First-principles data

amorphous InGaZnO4, O atom (bonded to 1 In and 2 Ga; 3.51 Å from the defect) at interstitial H (charge -1; as a hydroxyl; nearest metals Ga at 2.6 Å, Zn at 2.6 Å, Zn at 2.7 Å, In at 3.0 Å and Ga at 3.2 Å) by LAK on r2SCAN geometries (remark: such values missed their lab check; a learned potential made the glass; it may ionize in a larger cell; metals trap two of the electrons, and in HSE06 such forms are almost never as stable as charge +1; includes a lasting rearrangement of the glass) => quadrupole coupling C_Q of ¹⁷O 4.75 MHz
amorphous ternary oxide containing indium and gallium in a mole ratio of 3 to 1, O atom (bonded to 2 In and 1 Ga at 1.87 to 2.12 Å) (the higher in coupling of 2 such), quenched, defect-free, sample ID 1 by r2SCAN (remark: such values missed their lab check; a learned potential made the glass) => quadrupole coupling C_Q of ¹⁷O 5.58 MHz, field-gradient asymmetry η 0.16
amorphous-phase Ga2O3, O atom (bonded to 3 Ga at 1.88 to 1.92 Å) (the higher in coupling of 2 such), quenched, defect-free, sample ID 2 by LAK on r2SCAN geometries (remark: such values missed their lab check; a learned potential made the glass) => quadrupole coupling C_Q of ¹⁷O 5.02 MHz
amorphous In-Ga-Zn oxide (In:Ga:Zn = 2:1:1), O atom (bonded to 2 In and 1 Ga at 1.80 to 2.15 Å) (the higher in coupling of 2 such), defect-free, quenched sample 3 by LAK on r2SCAN geometries (remark: such values missed their lab check; a learned potential made the glass) => quadrupole coupling C_Q of ¹⁷O 5.20 MHz
amorphous In-Ga-Zn oxide (In:Ga:Zn = 3:1:2), O atom (bonded to 3 In and 1 Ga; 2.99 Å from the defect) at an O vacancy (charge 0; the missing O was bonded to 3 In; nearest metals In at 1.8 Å, In at 1.8 Å, In at 2.1 Å, Ga at 3.6 Å and Zn at 3.7 Å) by r2SCAN (remark: such values missed their lab check; a learned potential made the glass) => quadrupole coupling C_Q of ¹⁷O 1.51 MHz, field-gradient asymmetry η 0.79
amorphous ternary oxide containing gallium and zinc in a mole ratio of 2 to 1, O atom (bonded to 2 Ga and 1 Zn; 2.64 Å from the defect) at an O vacancy holding one H (charge +1; as H on metal; the missing O was bonded to 3 Ga; nearest metals Ga at 1.9 Å, Ga at 2.4 Å, Ga at 2.6 Å, Ga at 3.0 Å and Zn at 3.3 Å) by LAK on r2SCAN geometries (remark: such values missed their lab check; a learned potential made the glass; includes a lasting rearrangement of the glass) => quadrupole coupling C_Q of ¹⁷O 4.53 MHz
amorphous mixed oxide of indium, gallium and zinc in the atomic proportions 3:1:1, O atom (bonded to 2 In and 1 Zn; 3.41 Å from the defect) at interstitial H (charge -1; as a hydroxyl; nearest metals In at 2.7 Å, In at 2.7 Å, In at 2.9 Å, In at 3.0 Å and Ga at 3.0 Å) by LAK on r2SCAN geometries (remark: such values missed their lab check; a learned potential made the glass; metals trap two of the electrons, and in HSE06 such forms are almost never as stable as charge +1) => quadrupole coupling C_Q of ¹⁷O 3.43 MHz
amorphous mixed oxide of indium, gallium and zinc in the atomic proportions 4:1:1, O atom (bonded to 2 In and 1 Ga; 3.99 Å from the defect) at interstitial H (charge +1; as a hydroxyl; nearest metals In at 2.6 Å, In at 2.6 Å, In at 2.7 Å, In at 3.2 Å and In at 3.5 Å) by LAK on r2SCAN geometries (remark: such values missed their lab check; a learned potential made the glass; the structure isn't a minimum in HSE06) => quadrupole coupling C_Q of ¹⁷O 4.69 MHz
amorphous mixed oxide of indium, gallium and zinc in the atomic proportions 5:1:6, O atom (bonded to 1 Ga and 3 Zn; 3.87 Å from the defect) at an O vacancy (charge +2; the missing O was bonded to 1 In, 1 Ga and 2 Zn; nearest metals Zn at 2.0 Å, Ga at 2.1 Å, In at 2.3 Å, Zn at 2.8 Å and Zn at 3.0 Å) by HSE06 on r2SCAN geometries (remark: such values missed their lab check; a learned potential made the glass) => quadrupole coupling C_Q of ¹⁷O 4.18 MHz
amorphous ternary oxide containing indium and zinc in a mole ratio of 1 to 1, O atom (bonded to 1 In and 2 Zn at 1.89 to 2.07 Å), quenched, defect-free, sample ID 2 by r2SCAN (remark: such values missed their lab check; a learned potential made the glass) => quadrupole coupling C_Q of ¹⁷O 4.74 MHz, field-gradient asymmetry η 0.11
amorphous In-Ga-Zn oxide (In:Ga:Zn = 1:2:1), O atom (bonded to 2 In and 1 Ga; 3.58 Å from the defect) at an O vacancy holding one H (charge -1; as H on metal; the missing O was bonded to 1 In and 2 Ga; nearest metals In at 1.6 Å, Ga at 1.7 Å, Ga at 2.0 Å, Zn at 3.4 Å and In at 3.8 Å) by r2SCAN (remark: such values missed their lab check; a learned potential made the glass; metals trap two of the electrons, and in HSE06 such forms are almost never as stable as charge +1) => quadrupole coupling C_Q of ¹⁷O 5.00 MHz, field-gradient asymmetry η 0.46
amorphous mixed oxide of indium, gallium and zinc in the atomic proportions 3:2:1, O atom (bonded to 3 In and 1 Ga at 1.92 to 2.32 Å), quenched, defect-free, sample ID 1 by LAK on r2SCAN geometries (remark: such values missed their lab check; a learned potential made the glass) => quadrupole coupling C_Q of ¹⁷O -1.60 MHz